Simulation summary

1. Sr2Pd2Al (010) (Fdd2), half a layer of Al termination above Sr: DFT-r2SCAN E_surf 0.93 J/m^2